First-principles data

Crystal	Method	dTS(C-H), breaking bond [Å]	ν‡ (magnitude of the imaginary frequency, fixed slab) [cm^-1]	Q_ads^TS (Bader, net) [e]	Change in forward activation energy on including zero-point energy [eV]
the reaction cyclo[C(C(C)(CH3))CHCHC(CH2)CHCH]* → cyclo[C(C(C)(CH3))CHCHC(CH)CHCH]* + H* on Ru(10-11)	rev-vdW-DF2	1.66	881	-1.17	-0.14